Calculated properties

Q: What does r2SCAN give for the recoil ejection of SiH from the surface of H-capped Si₀.₅Ge₀.₅(100)-(2×1) surface (one H per dimer atom) to which 1.6 O per nm² have been added (kick along the outward surface normal applied to SiH as a unit, 2 Si-Ge and 1 Si-O surface bonds, Si 1.36 Å beneath the topmost atom, 1.22 nm² supercell, T = 0 K)?
A: The mean silicon-germanium bond length to the surface before the kick is 2.41 Å, the interatomic distance in the Si–O bond to the surface before momentum transfer is 1.64 Å, the pre-kick Si-H bond length in the group is 1.49 Å, the summed Bader atomic charges of the moiety before the momentum kick is 1.08 e and the avg. Bader charge (bonded O neighbors, pre-kick) is -1.63 e.